Calculated properties

compound  symmetry  functional  bulk modulus B [GPa]  measured
Pd12In3Pb  Im-3m  MACE-MPA-0 (machine-learned potential)  123  -
Mg2Cd3SeTe4  Cm  SevenNet-l3i5 (machine-learned potential)  35  -
Sn2Ge7Si3  P3m1  SevenNet-l3i5 (machine-learned potential)  57  -
germanium  -  DFT-PBE  59  bulk modulus = 75 GPa (4-coordinated)
In2Al2GaAs4Sb  Cm  PET-OMAD-S (machine-learned potential)  57  -
Li4Ag2PbBi  R3m  DFT-PBEsol  46  -
In2Al2S3Se  Pm  DFT-PBEsol  32  -
SnGe2S2O4  P1  MACE-MPA-0+D3(BJ) (machine-learned potential)  37  -
Ru3AlSi2  P-3m1  DFT-PBEsol  263  -
sodium gold cadmium germanide (NaAu2CdGe2)  Imm2  PET-OMat-S (machine-learned potential)  46  -
nickel tin antimonide (Ni3Sn2Sb2)  C2/m  DFT (LDA)  120  -
ruthenium manganese oxide (RuMnO4)  Cmmm  MACE-MPA-0 (machine-learned potential)  104  -
Zr4CN3  C2/m  SevenNet-l3i5 (machine-learned potential)  242  -
tantalum niobium chloride (TaNbCl8)  C2  MACE-MPA-0+D3(BJ) (machine-learned potential)  14  -
Sc2GeSiO7  Cm  SevenNet-l3i5 (machine-learned potential)  147  -
zirconium aluminum phosphide (Zr2AlP)  Pmn2_1  PET-MAD-S 1.6 (machine-learned potential)  127  -